First-principles data

HSE06 predicts that Mo6PtGa (space group Pm-3) has a density of electronic states g(E) within roughly 0.4 eV on either side of the Fermi level of 0.485 states/eV per atom. r2SCAN gives Se substituting for O (site 1 of 2) in Nb4O5 (space group P42/nmc) (1 in 20) a density of electronic states g(E) within roughly 0.4 eV on either side of the Fermi level of 0.307 states/eV per atom. optB86b-vdW gives a Bi dopant on a Ti site (14-fold site) in Ti2Ni (space group Fd-3m) (1 in 16) a density of electronic states g(E) within roughly 0.4 eV on either side of the Fermi level of 1.372 states/eV per atom. PBEsol predicts that a neutral Pd vacancy (site 5 of 5) in La3TiPd12 (space group P4/mmm) (32-atom cell) has a density of electronic states g(E) within roughly 0.4 eV on either side of the Fermi level of 0.289 states/eV per atom. HISS predicts that 4Hb-TaSe2 (space group P63/mmc) has a density of electronic states g(E) within roughly 0.4 eV on either side of the Fermi level of 0.447 states/eV per atom. AM05 predicts that a Zr dopant on a Ti site in L12 TiAl3 (1 in 8) has a density of electronic states g(E) within roughly 0.4 eV on either side of the Fermi level of 0.545 states/eV per atom. AM05 gives ScAuZn (space group P-62m) a density of electronic states g(E) within roughly 0.4 eV on either side of the Fermi level of 0.669 states/eV per atom. optB86b-vdW predicts that Sc3Au2Al4 (space group C2/m) has a density of electronic states g(E) within roughly 0.4 eV on either side of the Fermi level of 0.589 states/eV per atom. LDA predicts that a Pb dopant on a Fe site in Heusler FeCo2Ge (1 in 8) has a density of electronic states g(E) within roughly 0.4 eV on either side of the Fermi level of 1.180 states/eV per atom, a DOS spin polarization near EF of -59.65 %, a total spin magnetic moment of the cell of 36.69 Bohr magnetons and a largest local spin magnetic moment μ_spin of 2.626 Bohr magnetons. r²SCAN+SOC predicts that a Ge dopant on a Sn site (site 1 of 3) in Zn3Al2Sn3N8 (space group Pm) (1 in 6) has a density of electronic states g(E) within roughly 0.4 eV on either side of the Fermi level of 0.107 states/eV per atom. rev-vdW-DF2+U predicts that Ti3Sn (space group Pm-3m) has a density of electronic states g(E) within roughly 0.4 eV on either side of the Fermi level of 1.484 states/eV per atom. r2SCAN gives a neutral Ir-site vacancy in ScZrIrAg (space group F-43m) (32-atom cell) a density of electronic states g(E) within roughly 0.4 eV on either side of the Fermi level of 0.739 states/eV per atom.